Computed values

compound; system; functional; remark; result
Sc(0001) on Ni2Si(210) (Co2Si structure); -; r2SCAN+rVV10; -; equilibrium interface separation d_eq 1.89 Å
PtAs2(110) [Pa-3]/Mg2GeO4(110) [Fd-3m]; -; r2SCAN+rVV10; -; "ideal work of separation (W_sep) 1.46 J/m^2; shortest nearest-neighbour distance across the interface 2.09 Å; potential step due to the interface dipole 0.19 eV"
HfB2(11-20) [P6/mmm] on top of HfO2(100) [Pca21]; -; r2SCAN+rVV10 with HSE06 band edges; this method failed a lab check: a barrier's change between two metals on one substrate; "electron Schottky barrier 2.15 eV; hole Schottky barrier 3.89 eV"
CdZnTe2(100) [P-4m2] [zincblende (110)]/KAgO(101) [I4/mmm]; -; r2SCAN+rVV10 with HSE06 band edges; -; "valence band offset of CdZnTe2 with respect to KAgO -0.12 eV; conduction band offset of CdZnTe2 with respect to KAgO -1.55 eV"
Ta3AlC2(0001) [P63/mmc]/ThN(100) [Fm-3m]; -; r2SCAN+rVV10; -; "ideal work of separation (W_sep) 2.78 J/m^2; shortest nearest-neighbour distance across the interface 3.09 Å; contact potential across the interface 2.79 eV"
monolayer PtS2 on Pb(111); -; r2SCAN+rVV10; -; "unrelaxed separation energy per unit area 0.560 J/m^2; interfacial separation d_int 2.819 Å; WF of the contact 3.930 eV; vacuum-level shift ΔE_vac upon sheet adsorption 1.116 eV"
AlSb–InGaSb (6.25% In) heterointerface, pseudomorphic on GaSb(110); -; HSE06+SOC; -; "conduction band offset of In0.0625Ga0.9375Sb with respect to AlSb -0.470 eV; valence band offset of AlSb with respect to In0.0625Ga0.9375Sb -0.453 eV; calculated E_g(AlSb) 1.433 eV; calculated E_g(In0.0625Ga0.9375Sb) 0.510 eV"
amorphous Hf0.5La0.5O1.27N0.32 on In2AsP; -; r2SCAN meta-GGA; "a learned potential made the glass; this method failed its lab check"; "volumetric mass density of the gate dielectric 7.418 g cm⁻³; electronic dielectric constant of the gate insulator 4.586"
InGaAs2(112) [P-4m2] [zincblende (110)]/CdGeAs2(110) [I-42d], lattice match 3; -; r2SCAN+rVV10; -; "ideal work of adhesion 1.40 J/m^2; smallest atom-to-atom distance between the two slabs 2.43 Å; interface dipole barrier -0.03 eV"
bilayer with Mo0.75W0.25Te2 on top of MoTeSe; -; r2SCAN+rVV10 with HSE06 band edges; this method failed a lab check: barrier for holes; valence band offset of MoTeSe with respect to Mo0.75W0.25Te2 -0.694 eV
PtTe/6H-SiC(000-1); -; r2SCAN with HSE06 band edges; this method failed its lab check; "electron Schottky barrier 1.36 eV; hole Schottky barrier 1.55 eV"
BPO4(100) [I-4]/AgCl(110) [Fm-3m]; -; r2SCAN+rVV10; -; "ideal work of separation (W_sep) 0.22 J/m^2; shortest nearest-neighbour distance across the interface 2.36 Å; potential step due to the interface dipole -0.80 eV"
IrGe/Ge(100); -; r2SCAN with HSE06 band edges; -; "electron Schottky barrier 0.70 eV; hole Schottky barrier -0.04 eV"
ZrSiTe contact to WSi2N4 monolayer; -; r2SCAN+rVV10; -; "unrelaxed separation energy per unit area 0.283 J/m^2; interfacial separation d_int 3.559 Å; WF of the contact 4.864 eV; vacuum-level shift ΔE_vac upon sheet adsorption -0.139 eV"
Os(0001) on Ru-ended RuSi(111) (caesium chloride structure); -; r2SCAN+rVV10; -; "separation work 4.15 J/m^2; W_adh (upper limit 2 × metal surface energy) 4.15 J/m^2; θ_c 82 deg; equilibrium interface separation d_eq 2.12 Å"
GaAsP (43.75% P)–AlGaAs (25% Al) heterointerface, pseudomorphic on GaAs(001); -; HSE06+SOC; -; "conduction band offset of Al0.25Ga0.75As with respect to GaAs0.5625P0.4375 -0.072 eV; valence band offset of GaAs0.5625P0.4375 with respect to Al0.25Ga0.75As 0.024 eV; calculated E_g(GaAs0.5625P0.4375) 1.672 eV; calculated E_g(Al0.25Ga0.75As) 1.623 eV"
Ti5Se4(100) [I4/m]/InGaP2(100) [P-4m2] [zincblende (110)]; -; r2SCAN+rVV10; -; "shortest nearest-neighbour distance across the interface 2.53 Å; potential step due to the interface dipole -1.00 eV"
Pd(100) [Fm-3m]/SrZrO3(101) [Pnma]; -; r2SCAN+rVV10; -; "shortest nearest-neighbour distance across the interface 2.11 Å; potential step due to the interface dipole 1.19 eV"
Cr(110) on ZnAl2O4(001) (spinel structure); -; r2SCAN+rVV10 with HSE06 band edges; -; electron Schottky barrier 1.80 eV
PdCu3(110) [Pm-3m] on top of BN(110) [F-43m]; -; r2SCAN+rVV10 with HSE06 band edges; this method failed a lab check: a barrier's change between two metals on one substrate; "electron Schottky barrier 2.90 eV; hole Schottky barrier 2.89 eV"
Pm-3m VRh3(110) on F-43m GaP(110); -; r2SCAN+rVV10 with HSE06 band edges; this method failed a lab check: a barrier's change between two metals on one substrate; "electron Schottky barrier 1.69 eV; hole Schottky barrier 0.52 eV"
TaTe2(20-1) [C2/m]/WSe2(0001) [P63/mmc]; -; r2SCAN+rVV10; -; "shortest nearest-neighbour distance across the interface 3.53 Å; potential step due to the interface dipole 0.13 eV"
Er3Si5(11-21) film on Si(001) substrate, Pt on the Er site at the interface; 1.69×10¹⁴ per cm²; HSE06 hybrid DFT; "another sort of site lies lower; an idealized interface; the same calculation in r2SCAN failed its lab check"; "Φ_Bn 0.85 eV; Schottky barrier height for holes 0.30 eV"
crystalline WAlC2 on amorphous HfO2; -; r2SCAN meta-GGA; "a learned potential made the glass; this method failed its lab check"; effective work function 4.358 eV